* FeIn$_{3}$ (space group P4$_{2}$/mnm): r²SCAN mean atomic volume 20.9 Å3/atom
* CdGaBiSe (space group R3m): rSCAN electronic DOS in a window of about ±0.2 eV centered on the Fermi energy 0.029 states/eV per atom